First-principles data

Compound, Space group, Case, Method, Remark, Energy relative to the P42/mnm structure [meV/atom]
ZnO, F-43m, -, BLYP, -, -11.26
NiBr2, P-3m1, started as C2/m, r²SCAN, doubtful: it includes the strain energy of another functional's geometry, -318.9